DFT results

* Pd5S [C2/m]: PBEsol bulk modulus B 180 GPa